First-principles data

We ran r²SCAN+U on Nd₃FeO₆ in Cmc2₁ (remark: 4f levels left out) and found that its calculated band gap is 3.18 eV. In the lab, CdFe2O4 (Fd-3m) shows a band gap of 2.3 eV (n-type electrode). We ran DFT (PBE) on cadmium iron oxide spinel ferrite and found that its calculated band gap is 0.49 eV. We ran r²SCAN+rVV10 on RuRh₂Zn₅ in Pnma and found that its calculated band gap is 0.00 eV. When RhTaO₄ in I4₁md is calculated with hybrid DFT (HSE06), the calculated band gap is 2.73 eV. When RbSr₂Cl₅ in I4/mcm is calculated with G0W0 with spin-orbit coupling, the calculated band gap is 8.45 eV. We ran DFT (r2SCAN) on Li₃Sb₅O₁₃ in R3 and found that its calculated band gap is 2.83 eV. When Be₂PdS₃ in P4̄m2 is calculated with HSEsol, the calculated band gap is 2.28 eV. We ran DD-r²SCANH with spin-orbit coupling on TiNbN₃ in R3̄ and found that its calculated band gap is 1.70 eV. When Cs₃Ge₂Cl₉ in P3m1 is calculated with r²SCAN+rVV10, the calculated band gap is 1.75 eV. We ran r²SCAN+rVV10 on Li₂AgAs in Cmcm and found that its calculated band gap is 0.30 eV. We ran hybrid DFT (HSE06) on Ra₂SbSe in C2/m and found that its calculated band gap is 0.58 eV. We ran hybrid DFT (HSE06) on LuMoN3 in R3c and found that its calculated band gap is 2.17 eV. When Si(CN₂)₂ (silicon dicarbodiimide) in Pn3̄m is calculated with hybrid DFT (HSE06), the calculated band gap is 5.57 eV. When CaCd₂As₂ in P3̄m1 is calculated with hybrid DFT (HSE06), the calculated band gap is 0.96 eV. When CuRuF₈ in P1̄ is calculated with DFT (r2SCAN), the calculated band gap is 0.70 eV. When BaMgGeSe4 in Ama2 is calculated with hybrid DFT (HSE06), the calculated band gap is 2.70 eV. When Li2MgF4 in P4122 is calculated with r²SCAN0, the calculated band gap is 11.57 eV. When CsLiWS4 in I-4 (start: r²SCAN) is calculated with GW (G₀W₀@r²SCAN), the calculated band gap is 3.61 eV. When Rb₂SnAs₂ in Ibam is calculated with an optimally tuned hybrid with spin-orbit coupling, the calculated band gap is 1.93 eV. When Co₃MnO₄ in Pmn2₁ is calculated with r²SCAN+U, the calculated band gap is 1.05 eV. When TlAuSe₃ in C2/c is calculated with vdW-DF3-opt2, the calculated band gap is 0.69 eV. We ran HSE06+D3 on (PH₃F)(BF₄) in R3 and found that its calculated band gap is 8.74 eV. We ran DFT (r2SCAN) on Rb₂BiO₃ in Cm and found that its calculated band gap is 1.28 eV. When CsAgMnO3 in P21/m is calculated with hybrid DFT (HSE06), the calculated band gap is 3.08 eV.